First-principles data

formula & symmetry & system & theory & remark & surface energy [J/m2] \\
\hline
Mn3B4 & Immm & (100) surface, 4.4 Å film & HSE03 & doubtful: it includes the strain energy of another functional's geometry & 2.60 \\
Y6In3O2 & I4/mmm & (101) surface, 13.7 Å film & MACE-MPA-0 (machine-learned potential) & - & 0.76 \\
Au4HfV & P4/mmm, no. 123 & (101) surface, 9.6 Å thin film & PBEsol & - & 1.94 \\
SSe3Zn4 & Cm, no. 8 & (010) surface, 3.9 Å thin film & r2SCAN+D4+SOC & doubtful: it includes the strain energy of another functional's geometry & 0.45 \\
IrLaSn3 & I4mm, no. 107 & (100) surface, 9.5 Å thin film & r2SCAN+SOC & - & 0.78 \\
K2NiF4-type Ca2O4Si & I4/mmm, no. 139 & (100) surface, 3.6 Å thin film & r2SCAN+D3(BJ) & - & 1.33 \\
AcBLi2S4 & I-42m, no. 121 & (100) surface, 6.3 Å thin film & PET-MAD-S 1.6 (machine-learned potential) & - & 0.73 \\
Hg2Te5Zn3 & Cm, no. 8 & (010) surface, 6.6 Å thin film & PBEsol & - & 0.27 \\